DFT results

Task: estimate the hybrid DFT (HSE06) result for the neutral B interstitial (B$_\text{i}$) in Hf-In compound Hf$_{5}$In$_{3}$ [Cmmm] (32-atom cell).
Answer: average DOS within approximately ±0.4 eV of the Fermi level 0.559 states/eV per atom